First-principles data

amorphous In-Ga-Zn oxide (In:Ga:Zn = 1:2:1), Ga atom (with a share of the trapped electrons; neighbours O at 1.85, 1.88 and 1.95 Å; nearest metal In at 2.53 Å; 1.6 Å from the defect) at an O vacancy holding one H (charge -1; as H on metal; the missing O was bonded to 1 In, 2 Ga and 1 Zn; nearest metals Ga at 1.6 Å, In at 1.8 Å, Ga at 2.1 Å, Zn at 2.6 Å and Zn at 3.6 Å); LAK ΔSCF on r2SCAN geometries (remark: not checked against measurements; a learned potential made the glass; metals trap two of the electrons, and in HSE06 such forms are almost never as stable as charge +1; without the cell's charged background, about 0.2 eV higher per unit of positive charge); Ga 2p core-level binding energy shift relative to the Ga average in the defect-free film: -0.99 eV
H-precovered 4H-SiC(000-1) surface with bilayer steps, bare only where the reaction needs open sites, reaction SiH3Cl(g) → SiH3* + Cl* (dissociative adsorption) at two neighbouring atoms of a step's edge (bare Si and bare Si), surface supercell of 2.62 nm²; r2SCAN+rVV10 (remark: a structure isn't fully relaxed; its electronic state is in doubt); change in the product's energy relative to the separated reactants on including ZPE: 0.06 eV
gaseous Nb(NtBu)Cl, name: (tert-butylimido)chloroniobium; ωB97M-V without VV10//ωB97X-D3(BJ); permanent dipole moment: 3.05 D
amorphous SiO2 slab bearing 4.1 OH per square nanometer of surface, band of the bend of OH bonded to Si (mixed with the motion of the slab's own bonds; Si-O stretch of OH bonded to Si; the 2nd highest in wavenumber of 3 such; one mode per cell) at the reacting site before the step O-H* + Si(nPr)(OMe)3 → O-Si(nPr)(OMe)2* + MeOH, simulation cell of 1.5 nm²; DFT (PBEsol) (remark: such values missed their lab check in r2SCAN+rVV10; one small patch, and a learned potential made the glass; less sure, as it couples to atoms that were held); harmonic normal-mode frequency: 853 cm-1
Ta at the Σ5 (210)[001] symmetric tilt grain boundary in bcc Mo, most stable site, one solute atom per 0.89 nm²; DFT (r2SCAN); minimum Ta-Mo distance from the solute: 2.75 angstrom; Bader charge of the Ta solute: 0.68 e; site volume of the Ta solute from Voronoi tessellation: 18.4 Å³
Ba-doped tetragonal (P42/nmc) ZrO2 with Ba on 3.12% of cation sites and compensating vacancies on 1.56% of O sites, -1% biaxial strain relative to the polar phase's (001) plane, lowest-energy orientation for this phase, one Zr31BaO63 SQS cell; DFT-LDA (remark: not checked against measurements); pseudocubic short-axis length: 4.967 angstrom; pseudocubic lattice parameter bpc, with apc ≤ bpc ≤ cpc: 5.075 angstrom; longest pseudocubic lattice parameter: 5.180 angstrom
AlN(0001) surface with 3/4 of the topmost Al atoms terminated by NH2 and the remaining 1/4 by NH3, C atom (in C5HF6O2, which has no bond to the surface; bonded to H and 2 C) of reacted hexafluoroacetylacetone (enol) (split into C5HF6O2 (with no bond to the surface) and H (on N)), adsorbed at a surface density of 1.00 × 10¹⁴ per cm²; PBEsol ΔSCF on r2SCAN+rVV10 geometries (remark: not checked against measurements; the slab has an unscreened polarization field; other products may be lower); ΔEB(C 1s) relative to C bound to H and 2 C in gaseous H(hfac): -3.61 eV
C [Fd-3m], Ge migration by the interstitial mechanism, path: the lowest for long-range travel, charge +2; DFT (r2SCAN) (remark: a rival form or path lies close; this method missed its lab check); ΔVm (> 0 if the migration barrier rises under compression): -0.6 Å³; minimum ∂Em/∂ε_biax over orientations, (001) plane, tensile strain positive: 9 meV/%; strain derivative of the migration barrier for biaxial strain in the (001) plane (tensile positive), maximum over orientations: 67 meV/%; lowest (signed) strain coefficient of the migration energy among orientations, under uniaxial tension along [110]: -356 meV/%; largest (most positive) strain coefficient of the migration energy among orientations, under uniaxial tension along [110]: 372 meV/%
amorphous In-Ga-Zn oxide (In:Ga:Zn = 1:1:4), O atom (bonded to 1 In and 3 Zn; 3.92 Å from the defect) at an O vacancy holding two H (charge +2; as one H on metal and a hydroxyl; the missing O was bonded to 1 Ga and 2 Zn; nearest metals Ga at 1.8 Å, Zn at 1.9 Å, Zn at 2.9 Å, Ga at 3.3 Å and Zn at 3.4 Å); DFT (r2SCAN) (remark: such values missed their lab check; a learned potential made the glass); C_Q (e²qQ/h) of ¹⁷O: -2.96 MHz; asymmetry parameter of the nuclear quadrupole interaction: 0.33
near-interfacial V_O in model 2 of an amorphous SiO2/InGaZnO4 bilayer, both layers amorphous, site with 2 In and 1 Zn neighbors in amorphous InGaZnO4, 1.3 Å away from interface 2; TASK (remark: one site in one model; the glass itself may hold the carrier; a lower structure may be missing; the same calculation in HSE06 missed its lab check); thermodynamic charge-state transition energy (+2/0) measured from the valence band top of amorphous InGaZnO4: 1.97 eV
oxygen vacancy (V_O) in a-In2O3, structure 5, 180 atoms per cell; HSE06 (relaxed in HSE06) (remark: a learned potential made the glass; not checked against measurements); effective long-range hopping barrier with the deepest site as energy zero, charge +2: 1.13 eV
H at an interstitial site in low-density amorphous InGaZnO4, ρ = 5.24 g cm⁻³, structure 3, 168 atoms per cell; DD-PBE0 (remark: a learned potential made the glass; not checked against measurements); +1/-1 charge-state transition level measured downward from the CBM (each charge at its preferred site, non-hydride configurations excluded at -1): -0.20 eV; CTL (+1/-1) depth from the CBM, most stable site at each charge: 0.29 eV
zinc blende GaAs [F-43m, no. 216], beryllium on the gallium site (Be_Ga), -1 charge state, excluding phonon scattering by free carriers; HSE06 (partly with r2SCAN force constants) + T-matrix and Boltzmann transport (remark: the same calculation in r2SCAN missed its lab check on dopants that give free carriers; the defect's scattering is probably a little low); critical defect concentration for a 10% drop in κL at room temperature: 3.1e+19 cm^-3; critical defect concentration for a 50% drop in κL at room temperature: 5.4e+20 cm^-3
amorphous Al2O3 surface bearing 7.2 OH groups per nm², reaction SiH3Cl → SiH3* + Cl*, supercell area of 1.11 nm²; optB88-vdW//r2SCAN+rVV10 (remark: r2SCAN+rVV10 missed its lab check on barriers; a lower path may exist; includes a surface proton's move; one patch of a glass that a learned potential made; the slab has a lower form); activation energy from the adsorbed state: 1.24 eV
B4 ZnO, oxygen vacancy (V_O), ground-state structure at each charge state q; DFT (r2SCAN) (remark: not checked against measurements); charge-state transition level (0/+2) referenced to the VBM: 0.69 eV; pressure dependence of the (+2/0) level above EV, d(ET − EV)/dP: -77 meV/GPa; pressure derivative of the (+2/0) level depth below the conduction-band minimum: 87 meV/GPa
bare TiN(100) surface, reaction Ru(tmm)(CO)3 → Ru(tmm)(CO)2* + CO* (Ru(tmm)(CO)3 = tricarbonyl(trimethylenemethane)ruthenium) at a full inhibitor layer of trimethoxy(propyl)silane (bound by Si(nPr)(OMe)3 → SiC5H13O2* + CH3O*; 1.7 per nm²), supercell area of 1.78 nm²; optB88-vdW//r2SCAN+rVV10 (remark: not checked against measurements); ΔEr for forming the adsorbed products from the non-interacting reactants: 0.05 eV